- antipolar orthorhombic (Pbca) HfO2 with Sr on 3.12% of the cation sites and compensating vacancies on 1.56% of the O sites, clamped to the polar phase's (111) plane at +2% biaxial strain, in its own lowest orientation, one quasi-random Hf31SrO63 cell: r²SCAN+rVV10 ECN of Sr 6.6, mean bond length around Sr 2.485 Å, ECN of Hf 6.6, mean bond length around Hf 2.142 Å, ECN of O 3.3, mean bond length around O 2.142 Å
- Cu (Fm-3m), Zn-O pair (Zn on Cu's site and interstitial O), 108-site supercell: RPBE on rescaled r²SCAN geometries (remark: not checked against measurements) Eb of the most stable configuration found (Eb > 0 for attraction) 0.091 eV
- aqueous reaction in which the HO₂⁻ anion oxidizes the germanium–silicon bond of the SiGe model cluster Ge(SiH₃)₂(OH)-SiH₃, stepwise oxidative pathway, 1 M etchant, 3 added explicit waters: r²SCAN-D4/SMD//B3LYP-D4 (remark: this method missed its lab check; the change with temperature is unreliable; ωB97M-V's barriers for Ge and SiGe are far above those from measured etch rates) log10 of the Eyring rate constant per bond (s⁻¹) at 80 °C and 1 M etchant 8.2
- GaN (gallium nitride), Ti interstitial defect, spin-polarized, total moment 1 μB at charge state +3 and 2 μB at charge state +2: r2SCAN (remark: from an extrapolated curve; such values missed their lab check) reorganization energy in charge state +2, from the optimized geometry of charge state +3 0.89 eV
- Pca2_1 HfO₂ with 12.5 cat.% La clustered on adjacent cation sites and compensating V_O on 3.12% of O sites, σ = 0, Hf₂₈La₄O₆₂ supercell: r2SCAN (remark: the polar phase is strongly distorted) mean static relative permittivity at constant strain 27.3, clamped static relative permittivity along a (long axis) 22.2, ε22^S (static) 30.7, low-frequency dielectric constant along [001], the polar axis, at constant strain 29.1
- D022 vanadium trialuminide, r²SCAN geometry: HSE06 (remark: its Fermi surface is small, so slight doping could change this greatly) Sharvin conductance per unit area through the (001) plane 0.0575 ×10¹⁵ S/m², Sharvin conductance per unit area through the (100) plane 0.0407 ×10¹⁵ S/m², Sharvin conductance per unit area through the (110) plane 0.0388 ×10¹⁵ S/m², Sharvin conductance per unit area through the (101) plane 0.0457 ×10¹⁵ S/m², Sharvin conductance per unit area through the (111) plane 0.0427 ×10¹⁵ S/m²
- C₂H₂* dissociation to 2 CH* on the Si termination of TaSi₂(101̄2): rev-vdW-DF2 (remark: this method missed its lab check) transition-state energy relative to the adsorbed reactant 0.76 eV, apparent activation barrier, referenced to the gas-phase reactant -1.87 eV
- OH/4H-SiC(0001) (1 ML, Si on-top sites), band of the bend of OH bonded to Si (the lower in wavenumber of 2 such; 11 modes per cell), simulation cell of 1.0 nm²: PBEsol (remark: not checked against measurements; an idealized termination; rough, from few k-points) infrared band strength per cell, summed over the two in-plane axes 210 km/mol
- the gas-phase ion-pair formation e⁻ + IrMe(CO)3 → Ir(CO)3⁻ + CH3⁺ + e⁻: ωB97M-V//ωB97X-D3(BJ) (remark: not checked against measurements) minimum energy thermochemically required for the reaction at 0 K 10.16 eV
- reaction Al(EtCp)(CH3)2* → Al(EtCp)(CH3)* + CH3* on Al/Ir-terminated IrAl(110): harmonic transition-state theory on rev-vdW-DF2 (remark: this method missed its lab check on barriers) log10 kf(200 °C) in s⁻¹ 10.1, log10 kf(300 °C) in s⁻¹ 10.6, log10 kf(400 °C) in s⁻¹ 11.0, base-10 logarithm of the per-site reverse rate constant in s⁻¹ at 300 °C and unit coverages 6.5, log10 of the probability of reaction per surface impingement from the gas at 300 °C 0.0
- cyclo[CH(SiI)CHCHCHCH] adsorbed on Si-terminated tetragonal WSi2(112): RPBE//rev-vdW-DF2 (remark: the same calculation in rev-vdW-DF2 missed its lab check) formation energy ΔEf with respect to gaseous HI, SiH₄, CH₄ and H₂ 5.41 eV
- CH₂C(C)O/Rh(111): rev-vdW-DF2 (remark: this method missed its lab check) ΔE_form with CH₄, H₂O and H₂ gases as the energy reference 3.77 eV